We ran HISS on the (112̄0) CuLi₃Cl₄ surface (R3m) (9.5 Å thick film) and found that its ionisation energy is 6.73 eV.
We ran r2SCAN meta-GGA on antimony on the arsenic site (SbAs) (site 1 of 3) in CuGe₃As₄ (Pmn2₁) (1 of 16 replaced) and found that its density of states within about 0.4 eV of the Fermi energy is 0.266 states/eV per atom.
When In₄Se₃S (P1) is calculated with rev-vdW-DF2, the orientationally averaged effective hole mass (harmonic average) is 0.267 m0 and the ΔE_mix vs. C2/m InSe and C2/m InS is 3.672 meV atom⁻¹.
We ran r2SCAN meta-GGA on the (112̄0) BiSn₃Cu₂Au₂ surface (P3m1) (6.4 Å thick film) and found that its average nearest-neighbor distance ⟨dNN⟩ is 2.667 Å, its z_max − z_min of the slab's atomic positions is 4.767 Å and its minimum atomic pair distance r_min is 2.588 Å.
We ran HSE06 hybrid DFT on bromine on the tellurium site (BrTe) (next to 3 Cd and 1 Mg) in Cd₃Mg₃S₄Te₂ (P3m1) (1 of 8 replaced) and found that its calculated largest spacing between adjacent energy levels near the Fermi level is 1.308 eV and its calculated energy gap between occupied and unoccupied states is 0.000 eV.
We ran HSE06 hybrid DFT on the (100) In₄GeS₃ surface (Pmmn) (8.3 Å thick film) and found that its density of states within about 0.2 eV of the Fermi energy is 0.265 states/eV per atom.
We ran PBEsol+SOC on the (110) PdCo₂Sc₃ surface (P4/mmm) (4.4 Å thick film) and found that its net magnetic moment μ is 0.00 μB/atom.
When a neutral As-on-Pd antisite (site 3 of 3) in La2Pd4As3Te (P-4m2) (30-atom cell, from the pure elements) is calculated with r2SCAN+SOC (remark: doubtful: it includes the strain energy of another functional's geometry), the E_f is 1.51 eV.
When the (100) Sn₂AuPdLa surface (P4/nmm) (4.6 Å thick film) is calculated with HSE06 hybrid DFT, the work function φ is 4.20 eV.
We ran r2SCAN+SOC on a neutral platinum vacancy defect (VPt) (site 3 of 3) in Ag₃Pt₅ (Cmmm) (32-atom simulation cell, Pt-rich chemical potentials) (remark: doubtful: it includes the strain energy of another functional's geometry) and found that its E_f is 0.98 eV.
We ran HSE06 hybrid DFT on a neutral boron interstitial defect (Bᵢ) in In₂AgAuNi (P3m1) (periodic cell with 30 atoms) (remark: doubtful: the cells may differ in a second way, such as a distortion that only some of them made, so their differences needn't come from the stated change) and found that its density of states within about 0.4 eV of the Fermi energy is 0.331 states/eV per atom.
We ran HSE06 hybrid DFT on the (001) InLiSi₂O₆ surface (C2/c) (7.6 Å thick film) and found that its E_surf is 1.43 J m⁻².
We ran DFT (PBEsol) on a neutral aluminum-on-niobium antisite defect (AlNb) in AlIr₂NbSr (I4̄m2) (periodic cell with 25 atoms) and found that its density of states within about 0.4 eV of the Fermi energy is 0.664 states/eV per atom.
We ran HSE12 on AlPt₅ (P6̄2m) and found that its density of states within about 0.2 eV of the Fermi energy is 0.585 states/eV per atom.
When neutral interstitial nickel (Niᵢ) in NiPd₃Se₄ (P4₂/m) (32-atom host supercell, chemical potentials taken from the elemental phases) is calculated with DFT (PBEsol), the E_f is 0.90 eV.
We ran HSE06 hybrid DFT on the (100) PdFeP surface (P4/nmm) (5.4 Å thick film) and found that its net magnetic moment μ is 0.87 μB/atom.